Compound  Symmetry  expt.  Method  Remark  Computed E_gap [eV]
(NH4)2PdBr6  Fm-3m  -  hybrid DFT (HSE06)  -  1.2
Y4GeSb2Te  P2/m  -  hybrid DFT (HSE06)  -  0.0
ScNi2Si2  I4/mmm  -  DFT (r2SCAN)  -  0.0
Ba4SbTe2  I41/amd  -  r2SCAN+rVV10  -  0.0
NpHI2  Cm  -  hybrid DFT (HSE06)  -  3.0
Pt2TeSe  R3m  -  hybrid DFT (HSE06)  -  0.0
Ba5Sr4In4  I4/m  -  DFT (r2SCAN)  -  0.0
Sc2Ag12Al7  P-3  -  DFT (r2SCAN)  -  0.0
Ca3Ta3VN8  R-3m  -  DFT (r2SCAN)  -  0.0
CdBeO2  Pna21  -  hybrid DFT (HSE06)  -  2.9
gold trifluoride  P6122  -  GW (G₀W₀@r2SCAN)  -  4.6
ErMoB4  Pbam  -  DFT (r2SCAN)  4f levels left out  0.3
Bi2ScO4I  P4/mmm  -  hybrid DFT (HSE06)  -  2.3
BaAu2Al2  I4/mmm  -  DFT (r2SCAN)  -  0.0
HfIrCu  Cmcm  -  DFT (r2SCAN)  -  0.0
RbSmS4  P4/nbm  -  hybrid DFT (HSE06)  4f levels left out  2.0
Cs3K3Te2Se4  P-62m  -  r2SCAN+rVV10  -  0.9
Na2B2S5  Pnma  -  hybrid DFT (HSE06)  -  3.7
CsRbNpCl6  P-31c  -  hybrid DFT (HSE06)  -  3.6
C2H5N3OS  P21/c  -  hybrid DFT (HSE06)  -  4.9
BaSrMgSe3  Pnma  -  hybrid DFT (HSE06)  -  3.0
Ba2Mg2As2O  C2/m  -  hybrid DFT (HSE06)  -  1.9
ThS  Fm-3m  band gap = 0 eV (a metal, no gap)  hybrid DFT (HSE06)  -  0.0
ordered Mg2Sn0.5Ge0.5  P4/mmm  -  hybrid DFT (HSE06)  -  0.3